Computed values

MoSe2, sheet; GGA-PBEsol; E_vac − E_VBM: 5.4 eV